First-principles data

## ScAl2GaN4 (space group Cmmm, orthorhombic)
mTASK results
computed min. direct gap: 3.399 eV

## Sb4As2TeS3 (space group Cm, monoclinic), uniaxially strained by +1.6% along [010], zero transverse strain
vdW-DF-C09 results
computed min. direct gap: 0.191 eV

## Sb2S3 (space group R-3c, rhombohedral)
PBE0 results
computed min. direct gap: 2.348 eV
median optical transition energy: 5.017 eV
experiment: Sb2S3 (Pnma): smallest direct gap 1.72 eV (single crystal, direct, optical absorption)

## IrSeBr (space group Pmmn, orthorhombic)
HISS results
computed min. direct gap: 1.316 eV

## CdZn5Se4Te2 (space group P31m, trigonal), -0.8% isotropic strain within the (0001) plane
PBEsol0 results
computed min. direct gap: 2.347 eV

## RuO4 (space group C2/c, monoclinic), +1% isotropic strain within the (001) plane
GW (G₀W₀@r2SCAN) results
computed min. direct gap: 4.977 eV

## CsGaCdCl6 (space group P312, trigonal)
HSE06 hybrid DFT results
computed min. direct gap: 5.043 eV

## ZrFe2Sn (space group Fm-3m)
r2SCAN+SOC results
remark: doubtful: a missing or small moment may come from starting with too little spin, or none
computed min. direct gap: 0.418 eV

## Cu4Sb4Se3STe4 (space group Pm, monoclinic), -2% isotropic strain within the (001) plane
r2SCANh results
computed min. direct gap: 1.079 eV

## CaRhO6Br (space group P312, trigonal)
HSE06 hybrid DFT results
computed min. direct gap: 2.842 eV

## SiH3Cl (space group Cmc21, orthorhombic)
HSE06+D3 results
computed min. direct gap: 6.949 eV

## stannite Cu2ZnSiTe4 (space group I-42m), +0.8% biaxial strain in the (001) plane
HSE06 hybrid DFT results
computed min. direct gap: 1.125 eV
experiment: unstrained Cu2ZnSiTe4 (tetragonal, I-42m): band gap 1.47 eV